We ran rev-vdW-DF2 on hafnium titanium carbide (HfTi4C5) (#12) and found that its density of states N(E) averaged over approximately E_F ± 0.2 eV is 0.149 states/eV per atom. When the intermetallic MnAgZn (100) surface (#129) (6.9 Å thick) is calculated with DFT-r2SCAN, the density of states N(E) averaged over approximately E_F ± 0.2 eV is 0.514 states/eV per atom, the near-E_F spin polarization is -0.74 % and the max. atomic spin moment m_s is 3.830 μ_B. We ran DFT-PBEsol on hafnium zirconium vanadium nitride (Hf2ZrVN4) (#160) and found that its density of states N(E) averaged over approximately E_F ± 0.2 eV is 0.468 states/eV per atom, its Hill-averaged shear modulus G_H is 166.2 GPa, its modulus of elasticity (Hill average) is 416.9 GPa, its elastic stiffness constant C11 is 485.8 GPa, its elastic stiffness constant C12 is 153.7 GPa and its elastic stiffness constant C13 is 202.8 GPa. We ran DFT-HSE06 on the (110) surface of Nb5In (P4/mmm) (4.8 Å film) and found that its density of states N(E) averaged over approximately E_F ± 0.2 eV is 1.114 states/eV per atom. We ran DFT-PBEsol on the (100) surface of dysprosium iridium silicide (DyIr2Si2) (#139) (8.1 Å thick) (remark: doubtful) and found that its density of states N(E) averaged over approximately E_F ± 0.2 eV is 1.977 states/eV per atom. We ran DFT-r2SCAN on the intermetallic PdAuSn (110) surface (#107) (15.0 Å thick) and found that its density of states N(E) averaged over approximately E_F ± 0.2 eV is 0.313 states/eV per atom. When a film, in (001) orientation, of intermetallic WAl (around 11 angstroms thick, outermost aluminum swapped out for silicon) is calculated with MS-B86bl (remark: doubtful), the density of states N(E) averaged over approximately E_F ± 0.2 eV is 0.533 states/eV per atom. When the (110) surface of scandium palladium germanide (Sc2Pd2Ge) (#15) (9.5 Å thick) is calculated with DFT-PBEsol, the density of states N(E) averaged over approximately E_F ± 0.2 eV is 0.695 states/eV per atom. We ran DFT-PBEsol on the intermetallic LaCo2Ga5 (100) surface (#71) (7.9 Å thick) and found that its density of states N(E) averaged over approximately E_F ± 0.2 eV is 0.763 states/eV per atom. When the intermetallic Ir2PdNi (11-20) surface (#166) (5.4 Å thick) is calculated with DFT-PBEsol, the density of states N(E) averaged over approximately E_F ± 0.2 eV is 1.820 states/eV per atom. When the (010) surface of Pd5Au (C2/m) (8.3 Å film) is calculated with HSE12s (remark: doubtful), the density of states N(E) averaged over approximately E_F ± 0.2 eV is 1.016 states/eV per atom. When the intermetallic NiAgCu2Al6 (11-20) surface (#156) (6.2 Å thick) is calculated with DFT-PBEsol (remark: doubtful), the density of states N(E) averaged over approximately E_F ± 0.2 eV is 0.371 states/eV per atom. We ran DFT-PBEsol on the (110) surface of calcium indium nitride (CaInN) (#129) (10.2 Å thick) (remark: doubtful) and found that its density of states N(E) averaged over approximately E_F ± 0.2 eV is 0.175 states/eV per atom. We ran DFT-HSE06 on a film, in (010) orientation, of intermetallic SrLa5Ag6 (thickness ≈ 8 Å, indexed as {110} in the underlying cubic cell, Mg substituted for the outermost Ag) (remark: doubtful) and found that its density of states N(E) averaged over approximately E_F ± 0.2 eV is 0.972 states/eV per atom. We ran DFT-HSE06 on the intermetallic NbW3 (110) surface (#225) (9.0 Å thick) and found that its density of states N(E) averaged over approximately E_F ± 0.2 eV is 0.546 states/eV per atom. When the intermetallic RuPt (110) surface (#129) (3.8 Å thick) is calculated with BEEF-vdW, the density of states N(E) averaged over approximately E_F ± 0.2 eV is 1.536 states/eV per atom. We ran v2-sregTM on the intermetallic La2Rh3Zn (10-10) surface (#194) (9.6 Å thick) and found that its density of states N(E) averaged over approximately E_F ± 0.2 eV is 0.704 states/eV per atom. When the intermetallic RuPt2Au (11-20) surface (#166) (4.1 Å thick) is calculated with SOGGA, the density of states N(E) averaged over approximately E_F ± 0.2 eV is 1.517 states/eV per atom. When FeCoSb4 (P2/m) is calculated with DFT (LDA), the density of states N(E) averaged over approximately E_F ± 0.2 eV is 0.562 states/eV per atom, the near-E_F spin polarization is -2.95 % and the max. atomic spin moment m_s is 0.542 μ_B. When a (10-10) film of Ta2Fe3Co (about 12 Å thick (on the ordered crystal's own axes), with Mn for the outermost Fe) is calculated with DFT-PBEsol, the density of states N(E) averaged over approximately E_F ± 0.2 eV is 1.274 states/eV per atom, the near-E_F spin polarization is -2.96 % and the max. atomic spin moment m_s is 2.940 μ_B. We ran DFT-HSE06 on the (100) surface of Fe3Al (I4/mmm) (8.0 Å film) (remark: doubtful: the run may have ended in a false, metastable or unconverged electronic or spin state) and found that its density of states N(E) averaged over approximately E_F ± 0.2 eV is 0.266 states/eV per atom and its near-E_F spin polarization is -0.81 %. When a film, in (10-10) orientation, of intermetallic Mg6MnGa2 (approximately 14 Å thick, indexed in the ordered unit cell, with In on the outermost Ga sites) is calculated with BEEF-vdW, the density of states N(E) averaged over approximately E_F ± 0.2 eV is 0.635 states/eV per atom, the near-E_F spin polarization is -34.78 % and the max. atomic spin moment m_s is 3.322 μ_B. We ran DFT-r2SCAN on the intermetallic Co2Cu5 (100) surface (#12) (4.1 Å thick) and found that its density of states N(E) averaged over approximately E_F ± 0.2 eV is 0.530 states/eV per atom, its near-E_F spin polarization is -35.21 % and its max. atomic spin moment m_s is 2.015 μ_B. We ran DFT-HSE06 on the (11-20) surface of tantalum chromium boride (TaCrB4) (#191) (4.6 Å thick) and found that its density of states N(E) averaged over approximately E_F ± 0.2 eV is 0.244 states/eV per atom and its near-E_F spin polarization is -10.74 %. When Mn5Fe (Cmmm) is calculated with DFT (LDA), the density of states N(E) averaged over approximately E_F ± 0.2 eV is 1.578 states/eV per atom and the max. atomic spin moment m_s is 0.000 μ_B. We ran DFT-r2SCAN on a film, in (110) orientation, of intermetallic WMoPt4 (around 8 angstroms thick, outermost molybdenum swapped out for vanadium) and found that its density of states N(E) averaged over approximately E_F ± 0.2 eV is 0.897 states/eV per atom. We ran DFT-r2SCAN on the (11-20) surface of magnesium vanadium gallium carbide (MgV4GaC2) (#187) (4.4 Å thick) and found that its density of states N(E) averaged over approximately E_F ± 0.2 eV is 0.698 states/eV per atom. When the (001) surface of Y2GeAs (Cmcm) (7.9 Å film) is calculated with DFT-r2SCAN, the density of states N(E) averaged over approximately E_F ± 0.2 eV is 0.431 states/eV per atom. When the (100) surface of LaRh2Si2N (I4/mmm) (8.0 Å film) is calculated with DFT-r2SCAN, the density of states N(E) averaged over approximately E_F ± 0.2 eV is 0.400 states/eV per atom. We ran DFT-PBEsol on the (001) surface of titanium ruthenium arsenide (Ti5Ru6As) (#71) (19.3 Å thick) and found that its density of states N(E) averaged over approximately E_F ± 0.2 eV is 0.504 states/eV per atom. When the intermetallic Hf3ZnGa3 (100) surface (#12) (9.5 Å thick) is calculated with DFT-r2SCAN, the density of states N(E) averaged over approximately E_F ± 0.2 eV is 0.550 states/eV per atom. When the (11-20) surface of barium strontium platinum germanide (BaSrPtGe) (#160) (4.4 Å thick) is calculated with DFT (LDA) (remark: doubtful), the density of states N(E) averaged over approximately E_F ± 0.2 eV is 1.074 states/eV per atom.